DFT results

At the PBEsol on r2SCAN+rVV10 geometries level, a vacuum-separated Hf$_{0.5}$Zr$_{0.5}$O$_{2}$ (001) slab containing 4 cation planes and constructed from the non-centrosymmetric orthorhombic structure (space group Pca2_1) (polar axis c, Hf and Zr in alternate planes, bare, faces named by its polarization as cut) (remark: not checked against measurements) shows a parent bulk phase energy with the monoclinic (P21/c) bulk set to zero of 55.8 meV per cation. At the a collision-limit estimate on PBE0-D3(BJ) level, the gas-phase reaction LaCp3(thf) → LaCp3 + THF (thf: tetrahydrofuran) (remark: not checked against measurements) shows a log10 k$_{∞}$ (s⁻¹), upper bound, 200 °C of 10.8, a log10 k$_{∞}$ (s⁻¹), upper bound, 300 °C of 12.2 and a log10 k$_{∞}$ (s⁻¹), upper bound, 400 °C of 13.1. At the ωB97M-V/C-PCM//B3LYP-D4 level, the aqueous cleavage of the Si-O bond of Si(OH)3-OSiF3 (a cluster model of SiO2) by HF (3 further explicit waters, etchant at 1 mol/L, associative path) (remark: this method missed its lab check; the change with temperature is unreliable) shows a log10 of the Eyring rate constant per bond (s⁻¹) at 80 °C and 1 M etchant of 3.7. At the hybrid DFT (HSE06) level, Re on Al's site in wurtzite AlN [P63mc] (with the pure elements as reservoirs) (remark: a hybrid suits this metal reservoir poorly; not checked against measurements) shows a defect formation energy of the 0 charge state for E$_{F}$ at the valence band edge of 6.96 eV, a defect formation energy of the -1 charge state for E$_{F}$ at the valence band edge of 11.30 eV and a defect formation energy of the -2 charge state for E$_{F}$ at the valence band edge of 16.30 eV. According to ωB97M-V//ωB97X-D3(BJ), the formation of the loosely bound complex GaH(OH$_{2}$)⁻ and a free H atom by DEA to GaH$_{2}$(OH$_{2}$) in the gas phase (remark: not checked against measurements) has a thermochemical threshold at 0 K of 1.53 eV. At the r2SCAN+rVV10 level, single Au atom on unsupported 1H-phase MoTe$_{2}$ monolayer with one Mo atom removed (at its deepest site) shows a d$_{⊥}$ from the sheet mid-plane of 0.17 angstrom, a QTAIM charge of Au of -0.39 e, a Hirshfeld spin moment of Au of 0.02 Bohr magnetons, a net magnetic moment (spin) of 1 Bohr magnetons and a shortest Au-Te distance of 2.66 angstrom. According to DFT (r2SCAN), an O atom (bonded to 1 In and 2 Ga at 1.81 to 2.07 Å) in amorphous In-Ga-Zn-O (In:Ga:Zn = 2:2:1) (defect-free, quenched sample 8) (remark: such values missed their lab check; a learned potential made the glass) has a ¹⁷O C_Q of 5.49 MHz and a quadrupole asymmetry parameter η of 0.41. According to hybrid DFT (HSE06), a Si dangling bond (backed by three Si) near the interface of Al2O3 on Si(001) (0.5 Å into the Si from interface 2, the lower (001) face of Si against Al2O3, total charge 0, reaction: Si• + HF → Si-F + H) (remark: one path at one site in one model; the released atom ends up bonded, not free; an end point may not be fully relaxed; the path dips below its end; the products have a lower arrangement; not checked against measurements) has an E$_{FS}$ − E(DB⁰) − E(HF, gas) of -0.37 eV. At the rev-vdW-DF2 level, SiH2Cl2 adsorbed on Co/Si-terminated CoSi2(110) (remark: this method missed its lab check on binding energies; some starts fell apart, so it may be short-lived) shows a harmonic free energy of adsorption at 10 Pa and 200 °C of 0.76 eV, a harmonic free energy of adsorption at 10 Pa and 300 °C of 0.99 eV and a harmonic free energy of adsorption at 10 Pa and 400 °C of 1.22 eV. According to transition-state theory on RPBE-D3(0) on r2SCAN+rVV10 geometries, an individual He atom on a suspended single-layer h-BN membrane with an isolated nitrogen monovacancy (the relaxed defect's two sides differ, and one is called the upper) (remark: not checked against measurements; rough, by a factor of ten or more; no tunnelling) has a log10 of the crossing frequency in s⁻¹ through a single pore from the gas at 1 bar, 25 °C of -56.3 and a log10 of the crossing frequency in s⁻¹ through a single pore from the gas at 1 bar, 400 °C of -21.2. According to rev-vdW-DF2, AlF on Mo(111) has a minimum adsorbate–surface Al–Mo distance of 2.64 angstrom, a minimum adsorbate–surface F–Mo distance of 2.24 angstrom and an intramolecular Al–F bond length of the adsorbed species of 1.80 angstrom. According to harmonic transition-state theory on r2SCAN+rVV10//rev-vdW-DF2, the reaction Co(CH2CHCH2)(CO)3* → Co(CH2CHCH2)(CO)2* + CO* on Co/Si-terminated CoSi(100) precovered with 3.8 CO per nm² (1.56 nm² cell) (remark: the same calculation in rev-vdW-DF2 missed its lab check on clean surfaces' barriers; the barrier may be too high, as the path starts above the reactants' lowest state; an earlier saddle may be higher; the slab's lower magnetic state isn't used) has a log10 k$_{fwd}$ (s⁻¹) at 200 °C of 7.0, a log10 k$_{fwd}$ (s⁻¹) at 300 °C of 8.3, a log10 k$_{fwd}$ (s⁻¹) at 400 °C of 9.3 and a log10 of the reactive sticking probability at 300 °C, assuming no blocking by the layer of 0.0. At the DFT (r2SCAN) level, a substitutional Gd impurity at the C site in 3C-silicon carbide (charge +3, Gd relaxed off the site) shows an off-center displacement of Gd of 0.98 angstrom. According to ωB97M-V/SMD//B3LYP-D4, the second transition state in the aqueous cleavage of the Si-N bond of Si(NH2)3-N(CH3)2 (a cluster model of SiCN) by acid hydrolysis with H3O⁺ (3 further explicit waters, etchant at 1 mol/L, associative path; at this point: 3 H transfers) has a WBI of the Si–N bond to the leaving group of 0.36, an IAO charge on the central Si atom of 1.71 e and an IAO partial charge of the leaving nitrogen atom of -0.47 e. At the DFT (PBEsol) level, diffusion of interstitial Al in zinc blende indium phosphide [F$\bar{4}$3m, #216] (path: the lowest for long-range travel, charge +3) (remark: the same calculation in r2SCAN missed its lab check) shows a lowest principal component of the activation elastic dipole tensor, transition state minus the orientation average of the ground state (positive if the crystal expands) of -5.2 eV, a middle principal value of the elastic dipole difference between the transition state and the orientational average of the ground state, positive for expansion of -3.4 eV and a largest eigenvalue of ΔP$_{ij}$ = P$_{ij}$(saddle) − ⟨P$_{ij}$(ground state)⟩ averaged over orientations (positive for lattice expansion) of -0.8 eV. According to DD-PBE0 on r2SCAN geometries, Ag_i in amorphous Na$_{2}$Si$_{2}$O$_{5}$ (charge 0, mean over cells' lowest sites) (remark: not checked against measurements; a learned potential made the glass) has a solution energy referenced to the isolated Ag atom of 0.15 eV.